Computed values

InP, S(P)-P(In) pair, charge +1, atom: P with 3 P at 2.25 Å, part of the defect / PBEsol ΔSCF on r²SCAN geometries (remark: such values missed their lab check, which had only other elements; one k-point can split like atoms by about 0.3 eV) / P 2p core-level shift relative to the perfect crystal 1.70 eV
GaP, S(P) center, charge +1, atom: P with 4 Ga at 2.34 to 2.38 Å, 3.9 Å from the defect / r²SCAN ΔSCF (remark: such values missed their lab check, which had only other elements; one k-point can split like atoms by about 0.3 eV) / P 2p core-level shift relative to the perfect crystal 0.34 eV / initial-state P 2p binding-energy shift with respect to the pristine crystal 0.34 eV / final-state relaxation contribution to the P 2p BE shift from the perfect-lattice value 0.00 eV